Computed values

We ran r2SCAN+rVV10 on rev-vdW-DF2 geometries on an ordered monolayer of the thiol C11H22S (R-SH → RS* + ½ H2, R = undec-10-enyl) on Co(0001) (clean surface) (grafting density 5.44 molecules/nm², 2 per simulation cell) (remark: not checked against measurements) and found that its energy of reaction per attached molecule starting from the unfunctionalised substrate and the gas (negative if downhill) is -2.52 eV and its bare-surface work function Φ_0 is 5.12 eV. When a near-interface N vacancy complexed with 2 H atoms at Al2O3/Al0.25Ga0.75N(0001) (distance from interface 1 1.5 Å, within Al0.25Ga0.75N, (0001) Ga-face in contact with Al2O3) is calculated with DFT-HSE06 (remark: one site in one model), the net spin magnetic moment in charge state 0 is 1 μ_B and the maximum on-site spin moment from Hirshfeld partitioning, on Ga, charge state 0 is 0.28 μ_B. We ran rev-vdW-DF2 on SiI3 adsorbed on the (110) facet of tetragonal-phase MoSi2 terminated by molybdenum and silicon and found that its shortest interfacial I–Mo bond, adsorbate I to surface Mo is 2.86 Å, its shortest interfacial Si–Mo bond, adsorbate Si to surface Mo is 2.47 Å, its nearest-neighbor distance from adsorbate Si to surface Si is 2.83 Å and its longest I–Si bond in the adsorbed species is 2.87 Å. When the reaction HfBr4* + Si* → HfBr3* + SiBr* on Si-terminated HfSi(210) (axes b < c < a) is calculated with optB88-vdW//rev-vdW-DF2 (remark: the same calculation in rev-vdW-DF2 missed its lab check), the E_act vs. separately adsorbed reactants is 1.33 eV. When a defect pair of a magnesium substitutional on zinc and an aluminum substitutional on zinc (Mg_Zn–Al_Zn) in zinc(II) oxide (Cs-symmetric defect, net charge +1) is calculated with PBEsol at r2SCAN's lattice, the average Al–O bond length over 4 bonds to the defect Al is 1.802 Å and the average Mg–O bond length over 4 bonds to the defect Mg is 1.977 Å. When NH2 on ruthenium(10-15) with a Me-amd precoverage of 2.4 per nm² (1.69 nm² cell, Me-amd: N,N'-dimethylacetamidinate) is calculated with rev-vdW-DF2 (remark: this method missed its lab check on clean surfaces; the clean surface's cell may differ in width), the shift in adsorption energy vs. the clean surface (positive if weaker) is 0.49 eV. We ran ωB97M-V/C-PCM//B3LYP-D4 with no outer waters on the aqueous equilibrium [Cu(H2O)6]²⁺ + C6H6NO6³⁻ ⇌ [Cu(C6H6NO6)(H2O)2]⁻ + 4 H2O (ligand, in any protonation state: nitrilotriacetate) (remark: the same calculation in ωB97M-V/SMD missed its lab check) and found that its log10 of the stability constant at 25 °C is 44.5. We ran PW6B95-D3(BJ)//ωB97X-D3(BJ) on the gas-phase protolysis Hf(NH2)I3 + NH3 → Hf(NH2)2I2 + HI (remark: the same calculation in ωB97M-V missed its lab check on transition metals' reaction enthalpies) and found that its 298 K reaction enthalpy is 71.2 kJ mol⁻¹. We ran harmonic transition-state theory on RPBE//rev-vdW-DF2 on the reaction Al(hfac)(CH3)2* → Al(hfac)(CH3)* + CH3* on Al/Cu-terminated η2-CuAl(001) (axes b < c < a) (hfac: hexafluoroacetylacetonate) and found that its log10(k_1/s⁻¹), forward step, T = 200 °C is 6.9, its log10(k_1/s⁻¹), forward step, T = 300 °C is 7.9, its log10(k_1/s⁻¹), forward step, T = 400 °C is 8.7, its log10 of the site-normalized backward rate constant in s⁻¹ at unit coverages, 300 °C is 0.4 and its reactive sticking coefficient at 300 °C (log10) is -6.5. When the etch step (*Ge)SiH3 + HF(g) + H2O(g) → *GeH + H2O(g) + SiH3F(g) (HF breaking the last Si-Ge back bond, with H2O as the proton's relay) on H-covered Ge(111) with one adatom bound to each topmost Ge (computational cell spanning 1.25 nm² in the surface plane) is calculated with transition-state theory on HSE06-D3(BJ)//r2SCAN+rVV10 (remark: r2SCAN+rVV10 missed its lab check on barriers), the common logarithm of the rate coefficient in s⁻¹ for crossing the barrier from the adsorbed state at 25 °C is -7.9, the common logarithm of the rate coefficient in s⁻¹ for crossing the barrier from the adsorbed state at 250 °C is -0.4 and the common logarithm of the rate coefficient in s⁻¹ for crossing the barrier from the adsorbed state at 600 °C is 3.6. When an O atom (bonded to 3 Al at 1.77 to 1.86 Å; 2.4 Å from the defect's centre; 2.9 Å into the amorphous Al2O3 from the interface) at an O vacancy (charge -2; 5.2 Å into the amorphous Al2O3 from the interface) in a stack of amorphous Al2O3 on amorphous SiO2 is calculated with PBEsol ΔSCF on HSE06 geometries (remark: atoms' shifts narrowly missed their lab check; one small model of the interface), the change in the same atom's O 1s binding energy on introducing the defect is -0.80 eV, the initial-state O 1s binding energy shift relative to the same atom in the defect-free structure is -0.61 eV and the O 1s ΔBE, final-state part (with defect minus without, same atom) is -0.19 eV. We ran PBE0-D3(BJ)/SMD//B3LYP-D4 on the cleavage of the Si–Ge bond by aqueous HF2⁻ in the Si(OH)3-Ge(GeH3)3 cluster model of SiGe (3 extra explicit H2O, [etchant] = 1 M, associative pathway) (remark: this method missed its lab check) and found that its Gibbs free energy of the product complex relative to the separated reactants at 25 °C is -68.3 kJ mol⁻¹. We ran DFT-r2SCAN on an O atom (bonded to 3 Ga; 2.83 Å from the defect) at interstitial H (charge -1; as H on metal; nearest metals Ga at 1.5 Å, In at 2.3 Å, Ga at 2.3 Å, Ga at 3.5 Å and Ga at 3.5 Å) in amorphous In-Ga-O with In:Ga = 1:5 (remark: such values missed their lab check; a learned potential made the glass; usually not the lowest form at this charge; includes a lasting rearrangement of the glass) and found that its NQCC C_Q for ¹⁷O is 5.08 MHz and its asymmetry η_Q of the quadrupole coupling tensor is 0.48. When a defect pair of an oxygen vacancy and a lanthanum substitutional on hafnium (V_O–La_Hf) in hafnium orthosilicate [I41/amd] (charge 0, spin 1/2, about Cs symmetry, nucleus: Si with 3 O at 1.61 to 1.62 Å, with the most spin) is calculated with PBEsol on HSE06 geometries (remark: this charge is never the stable one; the isotropic part lacks core polarization), the ²⁹Si a_iso is -514 MHz and the anisotropic ²⁹Si hyperfine constant b (A∥ = a + 2b) is -39.7 MHz. We ran RPBE//rev-vdW-DF2 on Rh(CH2CHCH2)(CO)2(a) → Rh(CH2CHCH)(CO)2(a) + H(a) on the Rh(111) surface with a preadsorbed oxygen density of 7.9 atoms/nm² (1.01 nm² of surface per periodic cell) (remark: the barrier may be too high, as the path starts above the reactants' lowest state; the layer rearranges into a higher form than its reference, and a lower one may exist; the search may have missed a lower arrangement of the layer) and found that its transition-state energy relative to the gas-phase reactant is 1.72 eV and its coverage-induced shift of the transition-state energy from its clean-surface value, both relative to the gas phase is 2.14 eV. When polar orthorhombic (Pca21) Hf0.5Zr0.5O2 with Ba on 6.25% of the cation sites and W on 6.25% of the cation sites (stress-free, one quasi-random Hf14Zr14Ba2W2O64 cell, single domain, axis 1 the long one and 3 along the polarization as counted from fluorite) is calculated with DFT-HSE06 (remark: not checked against measurements), the effective d33,f of a film clamped by its substrate, along c is -6.65 pm/V. We ran DFT-PBEsol on zinc-blende-type AlN alloyed with In and Y at cation fractions of 4.17% and 4.17%, respectively (zero stress, one Al44In2Y2N48 special quasirandom structure (SQS)) (remark: not checked against measurements) and found that its a-axis lattice parameter is 4.436 Å. We ran r2SCAN+rVV10 on ZrCl4 on the AlN(0001) surface with 3/4 ML OH and 1/4 ML H2O on the top Al atoms (undissociated, 1.00 molecules/nm²) (remark: partly dissociated, with a bond stretched by over 18%; the slab has an unscreened polarization field; the surface is metastable, as it has a lower form; a bond of the surface opens) and found that its E_def(surface) is 2.42 eV, its E_def(adsorbate) is 3.56 eV, its interaction energy of adsorbate and substrate frozen in their adsorbed geometries is -8.23 eV, its nonlocal dispersion component of E_ads is -0.55 eV, its ΔZPVE upon adsorption is 0.03 eV and its maximum harmonic frequency of the adsorbate is 337 cm-1. When the reaction N-SiH(NMe2)2* + NH3 + NH3 → N-SiH(NH2)(NMe2)* + HNMe2 + NH3 (co-reactant's ligand exchange; following N-H* + SiH(NMe2)3 → N-SiH(NMe2)2* + HNMe2; the grafted Si is bonded to one NH of the surface) on β-Si3N4(0001) slab with 6.0 NH2 and 6.0 NH surface sites per nm² (calculated in a cell of 1.50 square nanometers) is calculated with HSE06-D3(BJ)//r2SCAN+rVV10 (remark: r2SCAN+rVV10 missed its lab check on barriers), the activation energy from the adsorbed state is 1.61 eV, the barrier height measured from the separated reactants is 0.92 eV and the reverse energy barrier from the product state before desorption is 1.38 eV. We ran DD-PBE0 on HSE06 geometries on a defect pair of a germanium substitutional on yttrium and a calcium substitutional on yttrium (Ge_Y–Ca_Y) in C-type yttrium(III) oxide (charge +1, spin 1/2, on the Y site with 6 O at a mean 2.28 Å and the Y site with 6 O at a mean 2.28 Å, about C1 symmetry, nucleus: O with 2 Y at 2.23 to 2.29 Å and 1 Ca at 2.38 Å, with the most spin) and found that its isotropic ¹⁷O HFCC is -42.0 MHz, its axial component of the ¹⁷O hyperfine tensor, (A∥ − A_iso)/2 is -127 MHz, its ¹⁷O C_Q is -15.7 MHz and its site spin magnetisation (Voronoi-cell integration) is 0.872 electrons. When O vacancy with 2 added H atoms near the amorphous La2O3/amorphous HfO2 interface (a-HfO2 side of interface 1, d = 0.5 Å) is calculated with DFT-HSE06 (remark: one site in one model; a metastable level; the glass itself may hold the carrier; includes a wider rearrangement of the stack; its depth differs with its charge; this method missed its lab check), the Fermi level above the amorphous La2O3 VBM at which charge states +2 and +1 have equal formation energy is 4.19 eV. We ran RPBE at r2SCAN's lattice on a defect pair of a sulfur substitutional on nitrogen and a manganese substitutional on gallium (S_N–Mn_Ga) in gallium(III) nitride (charge 0, Cs symmetry, local vibrational mode: the 2nd highest of 3, in a phonon gap) (remark: its lab check passed, but had no case like this) and found that its harmonic wavenumber ν̃ is 403 cm-1. When the chromium interstitial (Cr_i) in macedonite (lead titanium oxide) is calculated with DFT-HSE06 (remark: a lower state may be missing; a less sure level; less sure for a partly filled d or f shell; a charge may not be stable; the host's gap is unsure; this method missed its lab check), the transition level ε(+2/+1) measured down from the CBM is 0.29 eV and the donor ionization energy (+1/0) is 0.18 eV. We ran r2SCAN-D4/SMD//B3LYP-D4 on the reaction of GeF3-NH2 (a model cluster for the oxidized germanium nitride surface) with H2O2 in water that breaks the Ge–N bond without O–O cleavage (3 extra explicit H2O, [etchant] = 1 M, associative pathway) (remark: this method missed its lab check; no saddle was found, so a constrained structure stands in for it) and found that its ΔG‡(TS1) vs. separated reactants (Ge–O formation, 25 °C) is 27.5 kJ mol⁻¹. When an antimony substitutional on zinc (Sb_Zn) in zinc telluride ([defect] = 1×10²⁰ cm⁻³, q = +1, ignoring scattering from mobile carriers) is calculated with r2SCAN + T-matrix and Boltzmann transport (remark: this method missed its lab check on dopants that give free carriers; the defect's scattering is probably a little low), the mean phonon-defect scattering rate τ⁻¹ at 0.5 THz from the force-constant perturbation V_K alone is 1.5 ns⁻¹, the mean phonon-defect scattering rate τ⁻¹ at 1 THz from the force-constant perturbation V_K alone is 170 ns⁻¹, the mean phonon-defect scattering rate τ⁻¹ at 1.5 THz from the force-constant perturbation V_K alone is 64 ns⁻¹ and the mean phonon-defect scattering rate τ⁻¹ at 2 THz from the force-constant perturbation V_K alone is 37 ns⁻¹. When a single Zn adatom on bare tetragonal W2N(001), of the β-Mo2N type (unreacted with the surface) is calculated with RPBE (remark: the same calculation in r2SCAN+rVV10 missed its lab check; the surface is metastable, as it has a lower form), the binding energy relative to the free atom (positive = bound) is 1.08 eV. When a surface Hf atom (bonded to 6 O and H; 1.6 Å below the adsorbate-free surface's top heavy atom; one of 2 alike) beside intact adsorbed BH3 on hydroxylated monoclinic HfO2(-111), with 2.3 terminal OH and 2.3 bridging OH per nm² (coverage 0.76 per nm²) is calculated with r2SCAN on r2SCAN+rVV10 geometries, the ground-state partial charge on Hf from Bader analysis is 2.63 e and the final-state Bader charge of Hf, including the core-hole charge is 2.75 e. We ran DFT-HSE06 on a scandium substitutional on germanium (Sc_Ge) in rutile germanium oxide (charge 0, spin 1/2, about Cs symmetry, nucleus: Ge with 6 O at 1.81 to 1.95 Å, 1.95 Å from the atom with the most spin) (remark: the isotropic part lacks core polarization) and found that its isotropic hyperfine coupling A_iso of the ⁷³Ge nucleus is 7.01 MHz and its ⁷³Ge axial hyperfine parameter b (defined by A∥ = a + 2b) is 0.23 MHz. When the recoil ejection of HF from the surface of α-cristobalite SiO2(101) with 4.9 ≡Si–OH per nm² and 3.7 added HF per nm² (single trajectory, 1.359 eV kick to the whole HF along the outward normal, not covalently bound, F 0.45 Å below the topmost atom, 1.63 nm² surface cell at 0 K) is calculated with r2SCAN molecular dynamics (remark: may be off, as the trajectory didn't conserve energy well), the polar ejection angle θ of FH(OH2) at the moment of escape is 19 °, the E_trans,∥(FH(OH2)) on clearing the surface is 0.01 eV, the kinetic part of the FH(OH2) rovibrational energy at escape is 0.06 eV, the substrate kinetic energy as FH(OH2) escapes from the surface is 0.15 eV and the displacement of the most displaced slab atom as the departing FH(OH2) clears the surface is 3.30 Å. We ran ωB97M-V/SMD//B3LYP-D4 with no outer waters on aqueous [Cd(H3SiO4)(OH)(H2O)4] (distorted octahedral, singlet, ligand bound by 1 O, protonated at O ×3; ligand, in any protonation state: silicate) and found that its HOMO energy is -10.029 eV, its LUMO energy (may be a diffuse state) is 0.361 eV, its ΔG_solv (implicit solvent) is -236.9 kJ mol⁻¹ and its net dipole moment is 18.31 D. We ran DFT-r2SCAN on an O atom (bonded to 2 In and 1 Ga; 3.75 Å from the defect) at interstitial H (charge +1; as a hydroxyl; nearest metals In at 2.4 Å, In at 2.4 Å, In at 2.7 Å, Ga at 2.7 Å and Ga at 2.9 Å) in amorphous In-Ga-O with In:Ga = 2:1 (remark: not checked against measurements; a learned potential made the glass; without the cell's charged background, about 0.2 eV higher per unit of positive charge; with the core hole its sign may differ) and found that its initial-state oxygen 1s core-electron binding energy minus its mean value in the film without defects is 0.19 eV and its initial-state O 1s core-level shift (CLS) from the same atom's binding energy in the pristine structure is 0.11 eV. We ran DD-RSH-CAM on a sulfur substitutional on arsenic (S_As) in Al4Sb3As [P-43m] (alloy with an ordered atomic arrangement) (remark: this method missed its lab check) and found that its highest stable charge state is 1 e and its minimum stable charge state is 0.00 e.